DFT results

* K on a CdS(0001) substrate: r2SCAN with HSE06 band edges (remark: this method failed a lab check: a barrier's change between two contacts on one III–V crystal; this method failed a lab check: a barrier's change between two nitrides or other such compounds on Si or Ge) electron barrier -0.13 eV, hole barrier 2.30 eV
* In0.1875Al0.8125As/AlAs on GaAs(001): HSE06 with spin–orbit coupling electron barrier from the first layer into the second -0.059 eV, hole barrier from the first layer into the second 0.182 eV, theoretical first layer's gap 1.848 eV, theoretical second layer's gap 1.971 eV
* ZrSSe/WSi<sub>2</sub>N<sub>4</sub> vdW heterojunction: HSE06 with r2SCAN's spin-orbit shift theoretical lower sheet's gap 2.730 eV, theoretical upper sheet's gap 1.376 eV
* P6/mmm YSi2(10-11) on Cmce P(010): r2SCAN+rVV10 (remark: this method failed a lab check: work of separation) work of separation 0.56 J/m²
* ZrMo<sub>2</sub>(111)/Zr<sub>2</sub>N<sub>2</sub>S(0001) interface: r2SCAN+rVV10 (remark: this method failed a lab check: work of separation) work of separation 3.03 J/m²
* Ti(10-11) contact on AlGa<sub>3</sub>N<sub>4</sub>(010) [wurtzite (11-20)]: r2SCAN+rVV10 with HSE06 band edges (remark: this method failed a lab check: a barrier's change between two metals on one substrate) electron barrier 0.86 eV, hole barrier 2.87 eV
* TiC(100)/MgO(100) interface: r2SCAN+rVV10 (remark: this method failed a lab check: work of separation) work of separation 2.31 J/m²
* TbHg(110)/HfS<sub>2</sub>(0001) interface: r2SCAN+rVV10 (remark: this method failed a lab check: work of separation) work of separation 1.37 J/m²